Calculated properties

Formula	Space group	Theory	Result
CsCuHgS2	Cmme	r2SCAN+rVV10	mean atomic volume 26.6 Å3/atom
LiFe2F6	C2	r2SCAN+U	calculated lowest direct bandgap 0.88 eV
S4I	C2/c, No. 15	r2SCAN+D4	mean atomic volume 31.2 Å3/atom
PbBiVO5	C2/m, No. 12	DFT-r2SCAN	mean atomic volume 15.2 Å3/atom